DFT results

formula  symmetry  method  result  expt.
orthorhombic LaYNiO$_{4}$  Cmc2$_{1}$, #36  DFT-r2SCAN  ΔE$_{f}$ -2.96 eV atom⁻¹  -
ullmannite-type PdSbS  P2$_{1}$3, #198  DFT-PBE  net spin moment 0.00 Bohr magnetons per atom  -
monoclinic RbRuCl$_{6}$  C2/c, #15  r2SCAN+rVV10  average volume per atom 25.3 Å³/atom  -
Cs2UO4  I4/mmm  DFT-r2SCAN  ΔE$_{f}$ -2.84 eV atom⁻¹  formation enthalpy = -458.9 kcal/mol
NaLaTiO4  Ama2  DFT-r2SCAN  net spin moment 0.00 Bohr magnetons per atom  -
cubic Ba$_{2}$TiSnO$_{6}$  Fm$\bar{3}$m, #225  r2SCANh  net spin moment 0.00 Bohr magnetons per atom  -
GePH4Cl3  R3m  r2SCAN+D4  average volume per atom 18.4 Å³/atom  -
monoclinic Rb$_{2}$Pb$_{2}$O$_{5}$  C2/m, #12  DFT-HSE06  theoretical minimum vertical gap between the valence and conduction bands 1.83 eV  -